Computed values

Task: estimate the r²SCAN result for the potassium silver phosphide KAg$_2$P$_4$ (I4/mmm, No. 139).
Answer: formation energy -0.17 eV/atom

Q: What does r2SCAN+rVV10 give for NaSbSe2 (Cc)?
A: The formation energy is -0.73 eV/atom.